Computed values

DFT-LDA run on ZrP (zirconium monophosphide) [R3m, rhombohedral], neutral P vacancy (V_P) (site 1 of 2), 28-atom cell, P-rich (remark: doubtful: it includes the strain energy of another functional's geometry) finished: defect formation enthalpy ΔHf = 3.99 eV